DFT results

Crystal  Space group  Case  Method  Remark  Result
beta-silicon nitride  P6_3/m  Ti_Si defect, charge -1, spin 1/2, about Cs symmetry, nucleus: Si with 4 N at 1.73 to 1.74 Å, 4.58 Å from the atom with the most spin  PBEsol on HSE06 geometries  -  N↑ − N↓ in the atom's Voronoi cell 0.005 electrons
[MoF(H2O)5]2+ = [MoF(OH)(H2O)4]+ + H+ (aqueous)  -  -  ωB97M-V/SMD//B3LYP-D4 with 12 explicit outer waters  this method missed its lab check; the method's mean absolute error on like measurements is 1.6 log units  acid ionization constant (pK_a) at 25 °C 5.9; standard Gibbs energy of reaction (ΔrG°) at 25 °C 33.8 kJ/mol
unsupported (112) nanosheet comprising 8 cationic layers of t-Hf0.5Zr0.5O2 (P42/nmc)  -  clean film at a biaxial strain of -1.5%, Hf planes alternating with Zr planes, indexed to a 3.6 × 3.6 × 5.2 Å bulk cell  r²SCAN+rVV10  not checked against measurements  cation interlayer distance d_7,8, counted from the higher-vacuum-level face 1.583 angstrom
H2O on unpassivated InAs(110)  -  adsorbed as the whole molecule, 0.64 per square nanometre  ωB97M-V//r²SCAN+rVV10  the same calculation in r2SCAN+rVV10 missed its lab check  adsorption energy E_ads (negative = exothermic) -0.84 eV
N(CH3)2* ⟶ CH3NCH2* + H* at the Si-terminated (011) facet of IrSi (lattice constants b < a < c)  -  -  rev-vdW-DF2  -  length of the breaking C-H bond in the transition state 1.67 angstrom; abs(ν_imag) at the TS, rigid slab 648 cm-1; net Bader charge of the adsorbate at the transition state -0.73 e; ZPE correction to the forward barrier -0.13 eV
amorphous Al2O3 with 7.2 OH per nm²  -  reaction OH* + FC6H4NH2 → C6H5FN* + H2O, 1.11 nm² cell  optB88-vdW//r²SCAN+rVV10  not checked against measurements; one patch of a glass that a learned potential made; the slab has a lower form  energy of the adsorbed products relative to the separated reactants -0.44 eV; reaction energy to the fully separated products, referenced to the separated reactants 0.06 eV; energy of the separated products relative to the separated reactants, with surface annealing -0.13 eV; desorption energy of the gaseous by-product 0.49 eV
Cu2O(100) with 5.6 bridging OH per nm² (a model of copper's native oxide)  -  (2,4-dimethylpentadienyl)(ethylcyclopentadienyl)ruthenium adsorbed, 1.43 nm² cell  transition-state theory on rev-vdW-DF2//r²SCAN+rVV10  not checked against measurements; crowded by its periodic images  Arrhenius activation energy of molecular desorption at 250 °C 0.80 eV; lg(k_des/s⁻¹), molecular desorption, T = 150 °C 8.3; lg(k_des/s⁻¹), molecular desorption, T = 250 °C 10.2; lg(k_des/s⁻¹), molecular desorption, T = 350 °C 11.4; lg(k_des/s⁻¹), molecular desorption, T = 450 °C 12.2
amorphous In-Zn oxide (In:Zn = 1:3)  -  Zn atom (neighbours O at 1.95, 1.99, 2.03 and 2.11 Å; nearest metal Zn at 2.89 Å; 2.04 Å from the defect) at an O vacancy (charge +2; the missing O was bonded to 1 In and 4 Zn; nearest metals Zn at 2.0 Å, Zn at 2.0 Å, In at 2.3 Å, Zn at 2.8 Å and Zn at 2.9 Å)  DFT-r2SCAN  not checked against measurements; a learned potential made the glass; without the cell's charged background, about 0.2 eV higher per unit of positive charge; with the core hole its sign may differ  ΔEB(Zn 1s, initial state) with respect to the pristine-film Zn average 0.48 eV; initial-state contribution to the Zn 1s binding energy shift, referenced to the same atom with no defect present 0.78 eV